Calculated properties

phonons alone in PBEsol, at 300 K, with spin-orbit coupling run on LuCo₂Si₂ (space group #139) finished: ρph(300 K) with SOC = 13.79 μΩ cm, electron MFP at room temperature, SOC included = 10.8 nm
phonons alone in PBEsol, at 300 K, with spin-orbit coupling run on Rb₂Au₅In₈ (space group #164) finished: ρph(300 K) with SOC = 31.75 μΩ cm, electron MFP at room temperature, SOC included = 9.7 nm
phonons alone in PBEsol, at 300 K, with spin-orbit coupling run on Ta₂NbRe₂ (space group #139) finished: ρph(300 K) with SOC = 5.10 μΩ cm, electron MFP at room temperature, SOC included = 32.2 nm
phonons alone in PBEsol, at 300 K, with spin-orbit coupling run on Pd₂AuCd (space group #123) finished: ρph(300 K) with SOC = 3.16 μΩ cm, electron MFP at room temperature, SOC included = 42.0 nm
phonons alone in PBEsol, at 300 K, with spin-orbit coupling run on ScMgCu₂ (space group #225) finished: ρph(300 K) with SOC = 14.14 μΩ cm, electron MFP at room temperature, SOC included = 6.8 nm